{"compound": "vacant N site near the junction of Si₄O₅N₂ with the (001) surface of Si", "system": "3.7 Å into the amorphous Si4O5N2 from interface 2, at a site bonded to 3 Si, Fermi level at the VBM of Si, against N2 molecules", "method": "DFT (r2SCAN)", "remark": "one site in one model; not checked against measurements", "ΔEf, charge state 0 [eV]": 5.11, "ΔEf, charge state -1 [eV]": 5.77}